DFT results

Q: What does DFT-PBEsol give for Mg₂ScTaO₆ (R3) (-0.75% biaxial strain in the (0001) plane)?
A: The cell volume per atom is 10.8 A^3/atom.

Task: estimate the optB88-vdW result for K₂MoOF₅ (I4mm).
Answer: net magnetic moment μ 0.11 Bohr magnetons per atom